Simulation summary

Compound & Symmetry & Case & Theory & Remark & Energy of substitution [eV] \\
\hline
HfTi2TaSi8 & Pm & Pb substituting for Ti (Pb_{Ti}) (site 2 of 2), substitution level 1/4 & optB88-vdW & doubtful: it includes the strain energy of another functional's geometry & 5.6 \\
Ge3SiO8 & C2 & In substituting for Ge (In_{Ge}) (site 2 of 2), substitution level 1/6 & PET-OMat-S+D3(BJ) (machine-learned potential) & - & 3.3 \\
La3CuGeSe7 & P63 & Sb substituting for Se (Sb_{Se}) (site 1 of 3), substitution level 1/14 & PW91 & doubtful: it includes the strain energy of another functional's geometry & 2.5 \\
Y3InN4 & I4/mmm & Ga substituting for In, 1 in 4 & r²SCAN & - & 0.4 \\
InGa2As3 & Cm & Te substituting for As (Te_{As}) (next to 4 Ga), +0.8% biaxial strain in the (10-10) plane (cubic {211}), 1 in 12 substituted & r²SCAN & doubtful: it includes the strain energy of another functional's geometry & 0.7 \\
TiMoS2Te2 & P-6m2 & Br substituting for S, 1 in 8 & SevenNet-0 (machine-learned potential) & doubtful: it includes the strain energy of another functional's geometry & 0.5 \\
PtSe & P42/mmc & Sb substituting for Se (Sb_{Se}), substitution level 1/16 & optB88-vdW & doubtful: it includes the strain energy of another functional's geometry & 0.9 \\
γ-Si3N4 & Fd-3m & Al substituting for Si (4-fold site), 1 in 12 & SevenNet-l3i5 (machine-learned potential) & - & 0.3 \\
Y2GeSiO7 & Cm & N substituting for O (site 5 of 5), 1 in 21 & SevenNet-l3i5+D3(BJ) (machine-learned potential) & - & 5.4 \\
ZrSiC2 & R3m & Ga substituting for Si, 1 in 7 & r2SCAN+SOC & doubtful: it includes the strain energy of another functional's geometry & 1.5 \\
InGa3Al2N6 & P-4m2 & Pb substituting for In, 1 in 4 & PET-OMat-S (machine-learned potential) & - & 2.1 \\
MgZnSe2 & R-3m & Ga substituting for Zn (Ga_{Zn}), substitution level 1/7 & GGA-PBE & - & 0.2 \\
In2Ga5P7 & Imm2 & Cd substituting for In (Cd_{In}), substitution level 1/4 & r²SCAN & doubtful: it includes the strain energy of another functional's geometry & 1.1 \\
Ge2Si & P3m1 & Sb substituting for Si (site 3 of 4), 1 in 12 & r²SCAN & doubtful: it includes the strain energy of another functional's geometry & 1.1 \\
PdAu & R-3m & Ga substituting for Au (Ga_{Au}), substitution level 1/16 & GGA-PBEsol & - & -1.4 \\
ZnSe & - & Ga substituting for Zn (Ga_{Zn}), substitution level 1/16 & DFT-LDA & doubtful: it includes the strain energy of another functional's geometry & 1.4 \\
Sr2CuO4 & I4/mmm & N substituting for O (N_{O}) (next to 1 Cu), substitution level 1/20 & PW91 & doubtful: it includes the strain energy of another functional's geometry & 4.5 \\
PtHg4 & Im-3m & Pd substituting for Pt, 1 in 5 & MACE-MPA-0 (machine-learned potential) & - & 0.0 \\
In2GaAlAs4 & R3m & Si substituting for Ga, 1 in 4 & GGA-PBEsol & doubtful: it includes the strain energy of another functional's geometry & 1.1 \\
In3GaP2As2 & P-4m2 & Sn substituting for Ga (Sn_{Ga}), substitution level 1/4 & PBE+D3 & doubtful: it includes the strain energy of another functional's geometry & 1.0 \\
GaAl2N3 & P2 & C substituting for N (C_{N}) (next to 2 Al and 2 Ga), substitution level 1/12 & r2SCAN+D4 & doubtful: it includes the strain energy of another functional's geometry & 4.5 \\
anti-bixbyite Be3P2 & - & Cu substituting for Be (Cu_{Be}), substitution level 1/24 & r²SCAN & doubtful & 0.6 \\
GaAl2PAs2 & P3m1 & S substituting for As (next to 4 Al), 1 in 8 & GGA-PBEsol & - & 0.0 \\
1T-HfS2 & P-3m1 & Ti substituting for Hf, 1 in 9 & optB88-vdW & - & 1.1 \\